Computed values

Task: estimate the PBEsol result for the point defect W_{Ta} in L12 TaIr3 (1 out of 8).
Answer: ΔE_sub 1.47 eV

Q: What does HSE06 give for the (101) surface of BaGd2PdO5 (space group P4/mbm) (6.5 Å film)?
A: The magnetization M is 1.56 μ_B/atom.

Task: estimate the HSE06 result for the neutral point defect V_{Al} (site 3 of 3) in Hf-Co-Al compound Hf2CoAl8 (space group P4/mmm, tetragonal) (pure-element reservoirs, 33-atom supercell) (remark: doubtful: it includes the strain energy of another functional's geometry).
Answer: formation energy 1.92 eV

Q: What does AM05 give for Au4In7Bi (space group P-43m)?
A: The N(E) within ~0.4 eV of EF is 0.341 states/eV per atom.

Q: What does r2SCAN give for the point defect Au_{Zn} in Zr-Zn-In-Al compound ZrZnInAl (space group Pmmm, orthorhombic) (1 out of 8)?
A: The ΔE_sub is -0.48 eV.

Task: estimate the r2SCAN+D3(BJ)-ATM result for a (010) slab of ordered Cd0.5Zn0.5O (space group Pna21, orthorhombic) (3.4 Å slab).
Answer: E_surf 0.99 J m-2

Task: estimate the mBEEF result for a (110) slab of B2 LaTl (13.9 Å slab).
Answer: N(E) within ~0.2 eV of EF 0.907 states/eV per atom

Q: What does PBEsol give for a (010) slab of Ti-Al compound TiAl2 (space group Pmmn, orthorhombic) (7.5 Å slab)?
A: The work function φ is 4.06 eV.

Q: What does AM05 give for the point defect Ag_{Rh} in Sc-Rh-Ni-Zn compound Sc4RhNi2Zn (space group R-3m, rhombohedral) (1 out of 4) (remark: doubtful: it includes the strain energy of another functional's geometry)?
A: The ΔE_sub is 1.62 eV.

Task: estimate the r2SCAN+D3(BJ)-ATM result for a neutral Li interstitial in FrCu3S2 (space group P-3m1) (36-atom cell) (remark: doubtful).
Answer: net spin magnetisation per cell 0.399 Bohr magnetons and highest spin magnetic moment among all atomic sites 0.006 Bohr magnetons

Task: estimate the mBEEF result for a (11-20) slab of Ba-Mg-Pd-Al compound BaMgPdAl (space group R3m, rhombohedral) (6.7 Å slab).
Answer: calculated bandgap energy 0.00 eV

Task: estimate the PBEsol result for the neutral point defect Li_{i} in PbCd5S3Se3 (space group Cm, monoclinic) (36-atom supercell) (remark: doubtful).
Answer: net spin magnetisation per cell 0.237 Bohr magnetons and highest spin magnetic moment among all atomic sites 0.028 Bohr magnetons

Q: What does HISS give for a free-standing 2D crystal of SnTeS4 (space group Pmn21, orthorhombic) (thickness of 2 layers)?
A: The calculated lowest direct bandgap is 1.755 eV and the hole effective mass mh* harmonically averaged over directions is 0.506 mₑ.

Task: estimate the r2SCAN result for the neutral point defect V_{Ca} (8-fold site) in Ca3Cu2O4Br2 (space group I4/mmm, tetragonal) (33-atom supercell).
Answer: N(E) within ~0.4 eV of EF 0.192 states/eV per atom

Task: estimate the r2SCAN+SOC result for η-AuSn4 (space group Ccce).
Answer: N(E) within ~0.2 eV of EF 0.406 states/eV per atom

Q: What does MS2 give for Cs2SiF2Br2Cl2 (space group Fmmm) (remark: doubtful: it includes the strain energy of another functional's geometry)?
A: The ΔHf is -2.05 eV/atom.

Q: What does PBEsol give for a (100) slab of Mg-Rh-Ni compound Mg4RhNi (space group I422, tetragonal) (12.4 Å slab) (remark: doubtful)?
A: The N(E) within ~0.2 eV of EF is 0.436 states/eV per atom.

Task: estimate the r2SCAN result for the point defect Ge_{Al} in indium gallium aluminum arsenide (In2GaAlAs4) (space group R3m, rhombohedral) (1 out of 4).
Answer: ΔE_sub 1.73 eV

Task: estimate the BEEF-vdW result for the point defect Al_{C} in CsCOF3 (space group P21/c, monoclinic) (with 12.5% aluminum).
Answer: calculated maximum bandgap in the neighbourhood of the Fermi energy 4.838 eV and calculated ε(lowest unoccupied) − ε(highest occupied) 0.844 eV

Task: estimate the r2SCAN result for thallium manganese tin telluride (Tl2MnSnTe4) (space group I-42m, tetragonal) (remark: not the ground state).
Answer: ΔHf -0.41 eV/atom

Q: What does PBEsol give for the neutral point defect V_{Zn} (site 4 of 7) in MgZn7S4Se4 (space group P1, triclinic) (pure-element reservoirs, 32-atom supercell)?
A: The formation energy is 3.37 eV.

Task: estimate the LAK result for MgCu2SiS2TeSe (space group Cm, monoclinic) (remark: doubtful: it includes the strain energy of another functional's geometry).
Answer: ΔHf -0.65 eV/atom

Q: What does HSE06 give for the point defect Se_{S} (3-fold site) in Chevrel-phase Mo3S4 (1 out of 16) (remark: doubtful: it includes the strain energy of another functional's geometry)?
A: The ΔE_sub is 0.21 eV.

Task: estimate the r2SCAN result for a (100) slab of lanthanum cobalt silicide (LaCoSi3) (space group I4mm, tetragonal) (8.3 Å slab).
Answer: N(E) within ~0.2 eV of EF 0.500 states/eV per atom

Q: What does PBEsol give for Ta substituting for Ti (site 2 of 2) in Ti3VC3 (space group Cmcm) (1 in 12)?
A: The N(E) within ~0.4 eV of EF is 0.444 states/eV per atom.

Q: What does r2SCAN give for the point defect Li_{Ni} in hafnium nickel silicide (HfNi2Si2) (space group I4/mmm, tetragonal) (1 out of 10)?
A: The a is 3.712 angstrom, the cell parameter along the c axis is 9.725 angstrom, the average distance from the dopant site to its 4 nearest neighbors is 2.301 angstrom and the relative change in mean atomic volume is 0.425 %.

Task: estimate the r2SCAN+rVV10 result for barium strontium iron oxide (Ba3SrFe2O9) (space group P-3m1, trigonal) (remark: not the ground state).
Answer: highest spin magnetic moment among all atomic sites 2.425 Bohr magnetons

Q: What does GAM give for the neutral point defect V_{Nb} (site 4 of 5) in Nb-W compound Nb11W (space group Immm, orthorhombic) (36-atom supercell)?
A: The N(E) within ~0.4 eV of EF is 1.302 states/eV per atom.

Task: estimate the HISS result for the (100) surface of Mg6CuZn (space group I4/mmm) (6.6 Å film) (remark: doubtful: it includes the strain energy of another functional's geometry).
Answer: E_surf 0.80 J m-2

Task: estimate the WC result for ordered Mg0.75Cd1.25Si (space group P-43m, cubic).
Answer: N(E) within ~0.4 eV of EF 0.165 states/eV per atom

Q: What does PET-MAD-S 1.6 (machine-learned potential) give for a (110) slab of titanium tungsten boride (TiWB2) (space group Amm2, orthorhombic) (4.4 Å slab)?
A: The E_surf is 3.38 J m-2.

Task: estimate the HSEsol result for the point defect Si_{Al} in Ag-Al compound Ag5Al (space group Cm, monoclinic) (1 out of 6).
Answer: N(E) within ~0.4 eV of EF 0.225 states/eV per atom